Computed values

With r2SCAN, we obtain for an O atom (bonded to 3 In and 1 Zn at 1.96 to 2.25 Å) in amorphous InGaZnO4 of low density (5.53 g/cm³) (defect-free, quenched sample 7) (remark: such values missed their lab check; a learned potential made the glass) a nuclear quadrupole coupling constant C_Q of ¹⁷O of 1.54 MHz and an asymmetry η$_Q$ of the quadrupole coupling tensor of 0.88. Calculations on an O atom (neighbours Zn at 1.92 Å (which has 3 O), Ga at 2.10 Å (5 O), In at 2.10 Å (5 O), In at 2.58 Å (6 O); 3.3 Å from the defect) at an O vacancy (charge 0; the missing O was bonded to 1 In, 1 Ga and 1 Zn; nearest metals Ga at 1.5 Å, In at 1.7 Å, Zn at 2.3 Å, In at 3.2 Å and Zn at 3.4 Å) in amorphous In-Ga-Zn oxide (In:Ga:Zn = 4:2:3) with HSE06 on r2SCAN geometries (remark: such values missed their lab check; a learned potential made the glass) yield a nuclear quadrupole coupling constant C_Q of ¹⁷O of 1.83 MHz and an asymmetry η$_Q$ of the quadrupole coupling tensor of 0.44. With r2SCAN, we obtain for an O atom (bonded to 3 In and 1 Zn at 1.98 to 2.23 Å) in amorphous In-Ga-Zn oxide (In:Ga:Zn = 3:1:2) (defect-free, quenched sample 3) (remark: such values missed their lab check; a learned potential made the glass) a nuclear quadrupole coupling constant C_Q of ¹⁷O of -1.92 MHz and an asymmetry η$_Q$ of the quadrupole coupling tensor of 0.60.